Computed values

With r²SCAN molecular dynamics, we obtain for one impact of a neutral 6.8 eV Xe atom on bare Pt(111) (incident at 30° from the normal, on a line that passes 1.91 Å from Pt at the top and 0.58 Å from Pt at the top, slab at 0 K, depths below the host's highest atom, negative above it) (remark: one trajectory, not a mean) a depth z of the projectile 161.7 fs into the simulation of -2.07 angstrom, a depth z of the projectile 197.7 fs into the simulation of -2.63 angstrom, a depth z of the projectile 233.7 fs into the simulation of -3.20 angstrom, a depth z of the projectile 269.7 fs into the simulation of -3.77 angstrom and a depth z of the projectile 305.7 fs into the simulation of -4.33 angstrom.